DFT results

monoclinic ZrO₂(1̄11) hydroxylated to 4.5 bridged OH groups/nm², surface Zr atom (bonded to 6 O, and to Cl of the adsorbate; 1.5 Å below the adsorbate-free surface's top heavy atom) beside reacted SiMe3Cl (split into C3H9Si (on O) and Cl (on Zr)), coverage 0.75 per nm²; r2SCAN+rVV10 (remark: other products may be lower); shortest Zr–O bond length 2.06 Å; longest Zr–O bond 2.33 Å; length of the Zr-Cl bond to the adsorbed species 2.66 Å